Calculated properties

KAlSiS4 in I-4, at 300 K by r²SCAN+rVV10 -> frequency ω at which the normalized cumulative κ$_{L}$ of 100 nm grains reaches 50% 81 cm-1, frequency ω at which the normalized cumulative κ$_{L}$ of 100 nm grains reaches 90% 337 cm-1
GeV2O6 in P-1, at 600 K by r²SCAN+U -> median group velocity of heat-carrying phonons along the direction of highest thermal conductivity 3.5 km s⁻¹, κ-weighted median phonon lifetime for transport along the most conductive direction 2.2 ps
AgF$_{6}$YZn in P$\bar{3}$1c, holes by HSE06 + spin-orbit coupling (remark: The holes are so heavy that they may hop rather than move in bands, which the calculation assumes) -> maximum S²σ/τ at 300 K 9.7 ×10¹⁰ W/(m K² s), maximum S²σ/τ at 600 K 7.9 ×10¹⁰ W/(m K² s), maximum S²σ/τ at 900 K 6.2 ×10¹⁰ W/(m K² s)
PdGa5 in I4/mcm by r2SCAN -> mean phonon frequency ⟨ω⟩ for Pd atoms 129 cm-1, mean phonon frequency ⟨ω⟩ for Ga atoms 123 cm-1
Ca$_{4}$S$_{3}$Se in P4/mmm, holes by r²SCAN + spin-orbit coupling -> thermoelectric power at 300 K and a carrier density of 1e+18 cm⁻³ 475 uV/K, thermoelectric power at 300 K and a carrier density of 1e+19 cm⁻³ 284 uV/K, thermoelectric power at 300 K and a carrier density of 1e+20 cm⁻³ 130 uV/K, thermoelectric power at 300 K and a carrier density of 1e+21 cm⁻³ 42 uV/K
BaCa$_{2}$O$_{8}$V$_{2}$ in R$\bar{3}$, electron transport by r²SCAN + spin-orbit coupling (remark: The electrons are so heavy that they may hop rather than move in bands, which the calculation assumes) -> thermoelectric power at 300 K and a carrier density of 1e+18 cm⁻³ -776 uV/K, thermoelectric power at 300 K and a carrier density of 1e+19 cm⁻³ -578 uV/K, thermoelectric power at 300 K and a carrier density of 1e+20 cm⁻³ -380 uV/K, thermoelectric power at 300 K and a carrier density of 1e+21 cm⁻³ -182 uV/K
As$_{2}$Fe$_{2}$H$_{2}$O$_{10}$Pb in C2/m by r²SCAN+U (remark: without LO-TO splitting) -> highest Γ-point phonon frequency 3451 cm-1
Mg$_{3}$Mn$_{2}$O$_{8}$ in Cmce, calculated at 300 K by r²SCAN+U -> ω at 50% κ$_{ph}$ accumulation 83 cm-1, ω at 90% κ$_{ph}$ accumulation 194 cm-1